| crystal | symmetry | theory | calculated least direct gap [eV] |
|---|---|---|---|
| RbMnO2 | Cmcm | r2SCAN+U+rVV10 | 2.44 |
| Cs2PtI2Cl4 | I4/mmm | HSE06 | 1.81 |
| Tl2BI6 | I-42m | HSE06 | 2.28 |
| Cd13Sb10 | P-1 | HSE06 | 0.66 |